monoclinic hafnium dioxide, Zr_Hf–Zr_Hf, charge -1, spin 1/2, about C1 symmetry, nucleus: Zr with 7 O at 2.09 to 2.30 Å, part of the defect and with the most spin; PBEsol on HSE06 geometries; Voronoi spin population of the atom 0.257 electrons